Ga5Al3P6As2 (Cm, monoclinic), Zn at the Al position (next to 3 As and 1 P), 1 in 6 by LDA -> calculated width of the largest electronic gap close to E_F 1.208 eV, calculated energy gap between occupied and unoccupied states 0.000 eV